Computed values

Q: What does transition-state theory on RPBE give for a single Pd adatom at a close-packed step of fcc Co(100) (remark: the same calculation in r2SCAN+rVV10 missed its lab check on barriers)?
A: The per-path rate constant for hopping along the foot of the step at 25 °C is 4e+08 s⁻¹, the per-path rate constant for hopping along the foot of the step at 100 °C is 2.3e+09 s⁻¹, the per-path rate constant for hopping along the foot of the step at 250 °C is 1.7e+10 s⁻¹ and the per-path rate constant for hopping along the foot of the step at 400 °C is 5.2e+10 s⁻¹.

Task: estimate the r2SCAN+rVV10 result for the reaction Si-H* + AlEt3 → Si-Et* + AlHEt2 (ligand's swap with surface hydrogen) on Si(100)-2×1 fully terminated by H–Si–Si–H dimers (simulation box cross-sectional area: 1.18 nm2).
Answer: zero-point energy correction to the activation barrier from the adsorbed state 0.04 eV, zero-point energy of the transition state relative to that of the isolated reactants 0.04 eV, ZPE correction to E_ads (before reaction) 0.00 eV and zero-point energy correction to the reaction energy (separated reactants to separated products) -0.01 eV

Q: What does ωB97M-V/SMD//B3LYP-D4 give for the second intermediate in the aqueous cleavage of the Ge-O bond of Ge(OGeH3)2(OH)-OGeH3 (a cluster model of GeO2) by H2O2 (keeping its O-O bond) (3 further explicit waters, etchant at 1 mol/L, associative path; at this point: adduct)?
A: The Wiberg bond index of the Ge–O bond to the leaving group is 0.41, the intrinsic atomic orbital (IAO) charge on the Ge center is 1.70 e and the q_IAO(leaving O) is -0.78 e.

Task: estimate the rev-vdW-DF2 result for an ordered monolayer of the thiol C11H22S (R-SH → RS* + ½ H2, R = undec-10-enyl) on (111) face of bare silver (5.56 molecules/nm², 2 per cell) (remark: without the metal adatoms that real thiolates bind).
Answer: tail gauche bond count 0 per cell, mean number of surface anchoring bonds 2.5 per molecule and bond length ⟨r(S_mol–Ag_surf)⟩ 2.62 Å

Task: estimate the r²SCAN result for the 17 non-hydroxyl O atoms (those within 4 Å of the defect) at an O vacancy holding two H (charge +2; as one H on metal and a hydroxyl; the missing O was bonded to 1 Ga and 3 Zn; nearest metals Zn at 1.8 Å, Zn at 1.9 Å, Ga at 2.2 Å, Zn at 2.9 Å and Ga at 3.3 Å) in amorphous indium gallium zinc oxide with an atomic ratio of In:Ga:Zn = 1:3:2 (remark: not checked against measurements; a learned potential made the glass; without the cell's charged background, about 0.2 eV higher per unit of positive charge).
Answer: mean O 1s ΔBE (initial state, same atoms, defective minus defect-free) 0.14 eV

Q: What does PBEsol on HSE06 geometries give for F on O's site next to Y on Hf's site in HfSiO4 [I41/amd] (charge +1, spin 1/2, about Cs symmetry, nucleus: Y with 7 O at 2.16 to 2.45 Å and 1 F at 2.30 Å, part of the defect, 2.45 Å from the atom with the most spin) (remark: the isotropic part lacks core polarization)?
A: The isotropic part of the ⁸⁹Y hyperfine tensor is 1.83 MHz and the ⁸⁹Y uniaxial hyperfine constant (A∥ − a_iso)/2 is 0.06 MHz.

Task: estimate the HSE06 ΔSCF on r2SCAN geometries result for a Zn atom (with a share of the trapped electrons; neighbours O at 1.93, 1.99 and 2.15 Å; nearest metal Zn at 2.36 Å; 2.96 Å from the defect) at interstitial H (charge -1; as a hydroxyl; nearest metals Zn at 2.2 Å, Zn at 2.5 Å, Zn at 2.6 Å, In at 2.8 Å and In at 2.9 Å) in amorphous In-Zn mixed oxide with a molar In-to-Zn ratio of 1:2 (remark: not checked against measurements; a learned potential made the glass; it may ionize in a larger cell; metals trap two of the electrons, and in HSE06 such forms are almost never as stable as charge +1; without the cell's charged background, about 0.2 eV higher per unit of positive charge).
Answer: Zn 2p core-level binding energy shift relative to the Zn average in the defect-free film -0.98 eV

Q: What does a mean-field microkinetic model on rev-vdW-DF2 (worse than guessing on published processes) give for thermal atomic layer deposition of TiSi2 from Ti(N(CH3)2)4 and SiH2I2 (pulsed in that order) on C54-TiSi2(131) (lattice axes a < b < c) terminated by both Si and Ti (doses: 10 Pa for 2 s then 100 Pa for 10 s, with 5 s purges) (remark: this model missed its lab check; the model has no sink for the precursor's carbon, so any that stays limits growth; saturation is unsure, as dense layers rebuild the surface; no growth of TiSi2, with solid SiC favoured; that may be false, as this functional puts deposition too far uphill)?
A: The net growth per cycle (GPC) of Si at 100 °C is 0.00 atoms/nm² and the net growth per cycle (GPC) of Ti at 100 °C is 0.00 atoms/nm².

Q: What does HISS give for a pair made of boron incorporated on the silicon sublattice and carbon incorporated on the silicon sublattice (B_Si–C_Si) in beta-Si3N4 (total magnetization (μB): 1 for q = 0, 0 for q = -1, metastable minimum for q = 0) (remark: the pair isn't bound at some charges)?
A: The generalised configuration coordinate offset ΔQ between the 0 and -1 charge states is 1.17 amu^½ Å and the maximum ionic displacement between the 0 and -1 charge states is 0.13 Å.

Task: estimate the optB88-vdW//rev-vdW-DF2 result for SiHCl3* → SiHCl2* + Cl* on the Si-terminated tetragonal MoSi2(112) surface with 1.8 C6H6/nm² preadsorbed (slab area 1.65 × 10⁻¹⁴ cm² per cell) (remark: the same calculation in rev-vdW-DF2 missed its lab check on clean surfaces' barriers; an adsorbed state may be short-lived; a lower path may have been missed; the saddle is mainly another motion than the bond's breaking).
Answer: reverse reaction barrier with respect to separately adsorbed products 1.45 eV

Task: estimate the HSE06 ΔSCF on r2SCAN geometries result for a pair made of silicon incorporated on the lanthanum sublattice and the oxygen self-interstitial (Si_La–O_i) in hexagonal La2O3 (charge -1, on the O site with 4 La at 2.37 to 2.45 Å, atom: Si with 4 O at 1.63 to 1.68 Å, part of the defect) (remark: such values missed their lab check; the frozen core may make Si's shifts 10 to 20% too large).
Answer: Si 2p core-level shift with respect to Si_La in the +1 charge state -0.57 eV

Q: What does PBE0-D3(BJ) on r2SCAN+rVV10 geometries give for the reaction Si-N + HCl → Si-Cl + H-N of one molecule with one Si-N bond in amorphous phase of Si4O5N2 (for a single 1.84 Å bond selected for a low-lying final state, target Si attached to 3 O and 1 N, leaving N 3-fold coordinated by Si at 110° and 142° to the bond) (remark: the same calculation in r2SCAN+rVV10 missed its lab check on reaction energies; a learned potential made the glass)?
A: The energy of reaction from the separated gas molecule and glass, negative when energetically favored is -1.79 eV.

Task: estimate the HSE06 result for a pair made of yttrium incorporated on the aluminum sublattice and zinc incorporated on the aluminum sublattice (Y_Al–Zn_Al) in wurtzite AlN (charge +1, spin 1, about C1 symmetry, nucleus: Zn with 4 N at 1.93 to 2.19 Å, part of the defect, 1.96 Å from the atom with the most spin) (remark: the isotropic part lacks core polarization).
Answer: principal component of A(⁶⁷Zn) with the smallest absolute value -43.3 MHz, intermediate-magnitude principal value of the ⁶⁷Zn hyperfine tensor -50.1 MHz and zinc-67 hyperfine interaction along the principal axis of strongest coupling -51.6 MHz

Task: estimate the r2SCAN+rVV10 result for a wurtzite-type Al0.67Sc0.33N(0001) capacitor with Ti-terminated TiN(111) electrodes at zero bias (8 cation planes thick, ordered alloy with zigzag chains of the rarer cation, rock-salt TiN strained to fit the film, abrupt single-domain model, polarized from bottom to top, with one N moved from the film's outermost layer into the electrode at the bottom interface, one per 55 Å², neutral cell, planes counted from the interface that the polarization points away from) (remark: not checked against measurements; the electrode is strained by up to 5.6%).
Answer: out-of-plane polar displacement of cations relative to anions in cation layer 7 0.53 Å and out-of-plane polar displacement of cations relative to anions in cation layer 8 0.57 Å

Task: estimate the r2SCAN ΔSCF on r2SCAN+rVV10 geometries result for a surface Si atom (bonded to 4 Ni and Si, and to Al of the adsorbate; 0.2 Å above the adsorbate-free surface's top heavy atom) beside intact adsorbed AlMeCl2 on bare NiSi(010), in the setting Pnma, whose b is the shortest axis (coverage 0.89 per nm²) (remark: its lab check passed, but had no case like this; the thin slab distorts; the surface is metastable, as it has a lower form; at best metastable, as a reacted form is lower).
Answer: Si 2p3/2 binding energy (referenced to the Fermi level, calibrated to one measured line) 98.84 eV, Si 2p3/2 binding energy shift relative to the substrate peak -0.73 eV, initial-state contribution to the Si 2p3/2 core-level shift relative to the substrate peak -0.70 eV and final-state term of ΔEB(Si 2p3/2) relative to the substrate peak -0.03 eV

Q: What does RPBE//rev-vdW-DF2 give for the elementary step Al(C2H5)2(acac)(ads) → Al(C2H5)2(ads) + acac(ads) on NiAl(100) with Al termination (acac: acetylacetonate) (remark: only an estimate, as no saddle converged)?
A: The activation energy from the adsorbed reactant is 0.70 eV and the transition-state energy referenced to the vapor-phase reactant is -0.42 eV.